Q: What does HSE06+D3(BJ) give for an O vacancy near the interface of amorphous HfO2 on monolayer WSe2 (d = 1.5 Å from interface 2 into a-HfO2, local coordination 3 × Hf) (remark: one site in one model; one charge is only metastable; a nearby site is lower; a lower state of another sort isn't counted; a lower structure may be missing; this method missed its lab check)?
A: The trap level Et(+2/+1) measured from EV of the WSe2 monolayer is 1.81 eV, the transition level below conduction band of monolayer WSe2 (+2/+1) is -0.06 eV, the thermodynamic charge-state transition energy (+2/+1) measured from the valence band top of amorphous HfO2 is 4.10 eV and the separation between the amorphous HfO2 conduction-band edge and the +2/+1 trap level, EC − Et is 1.46 eV.